uncovered (111) face of silver, surface Ag atom (bonded to 9 Ag, and to O of the adsorbate; level with the adsorbate-free surface's top heavy atom; one of 3 alike) beside the adsorbed product of the step H2O → OH* + H* (H2O dissociates at a bond to H), 0.87 nm⁻² coverage | RPBE ΔSCF on r2SCAN+rVV10 geometries (remark: the product may have lower forms) | core-level Ag 3d5/2 binding energy (from the Fermi level, calibrated to one measured line) 367.94 eV | core-level Ag 3d5/2 binding-energy shift (relative to the substrate's own line) -0.38 eV